We ran r²SCAN on FeTe2 (space group Pa-3) and found that its modulus of rigidity is 37 GPa and its tensile modulus is 83 GPa.

When thorium hexaboride (space group Pm-3m) is calculated with r²SCAN, the modulus of rigidity is 126.9 GPa and the tensile modulus is 315 GPa.